Simulation summary

Crystal  Space group  Method  Remark  Undoped Seebeck coefficient with scattering by density of states (900 K) [μV/K]
PtSiSb  Pbca, orthorhombic  r²SCAN + spin-orbit coupling  The undoped crystal's own electrons and holes change the coefficient by 10 μV/K or more up to 10¹⁸ per cm³ at 300 K, up to 10¹⁹ at 600 K and up to 10²⁰ at 900 K, and the second set's often at heavier doping and lower temperature too. Those values hang on the gap, and on giving electrons and holes the same relaxation time. HSE06 gives these bands a gap of 0.40 eV  4